Computed values

crystal, case, method, remark, standard deviation of the defect formation energy across sites (q = -1) [eV]
a-InGaZnO (In:Ga:Zn = 2:3:1) with one O atom replaced by F, "E_F at the CBM, chemical potentials referenced to ½F2 and ½O2", HSE06 (relaxed in HSE06), "a learned potential made the glass; not checked against measurements; some of its traps are shallow in r2SCAN, and may ionise in a larger cell", 0.70